Computed values

Q: What does DFT (r2SCAN) give for Ti₄HfC₂N₃(001) (C2/m, No. 12) (4.8 Å thick layer)?
A: The surface energy per unit area is 2.69 J m⁻².

Task: estimate the DFT (r2SCAN) result for Al₃In₂Sb₅(100) (I4̄m2, No. 119) (8.9 Å thick layer).
Answer: surface energy per unit area 0.55 J m⁻²

Q: What does SevenNet-l3i5 (machine-learned potential) give for PtRu(112̄0) (P6̄m2, No. 187) (5.5 Å thick layer)?
A: The surface energy per unit area is 1.82 J m⁻².

Q: What does DFT (r2SCAN) give for SnSrS₃(112̄0) (R3̄, No. 148) (13.6 Å thick layer)?
A: The surface energy per unit area is 0.35 J m⁻².

Q: What does DFT (LDA) give for AlGa₂MgCa(100) (I4̄m2, No. 119) (10.6 Å thick layer) (remark: doubtful: it includes the strain energy of another functional's geometry)?
A: The surface energy per unit area is 1.08 J m⁻².

Task: estimate the r2SCAN+SOC result for the (010) surface of Ta5Sn (Cmmm) (6.8 Å film).
Answer: surface energy per unit area 3.24 J m⁻²

Task: estimate the DFT (r2SCAN) result for double perovskite CoCa₂TeO₆(010) (8.4 Å thick layer).
Answer: surface energy per unit area 1.21 J m⁻²

Task: estimate the hybrid DFT (HSE06) result for Mg₄CaBa₅(101) (P4/mmm, No. 123) (4.2 Å thick layer) (remark: doubtful: it includes the strain energy of another functional's geometry).
Answer: surface energy per unit area 0.49 J m⁻²

Q: What does hybrid DFT (HSE06) give for the (10-11) surface of Sr2Ca2Zn3 (R-3m) (8.9 Å film) (remark: doubtful: it includes the strain energy of another functional's geometry)?
A: The surface energy per unit area is 0.58 J m⁻².

Task: estimate the PET-OMat-S (machine-learned potential) result for InZrSeS(112̄0) (R3m, No. 160) (3.6 Å thick layer).
Answer: surface energy per unit area 0.40 J m⁻²

Q: What does MACE-MPA-0 (machine-learned potential) give for MnSr₂O₃F(100) (P4/nmm, No. 129) (5.7 Å thick layer) (remark: not the ground state)?
A: The surface energy per unit area is 0.84 J m⁻².

Task: estimate the DFT (r2SCAN) result for Sn₄AuSb(001) (C2/c, No. 15) (5.9 Å thick layer) (remark: doubtful: it includes the strain energy of another functional's geometry).
Answer: surface energy per unit area 0.26 J m⁻²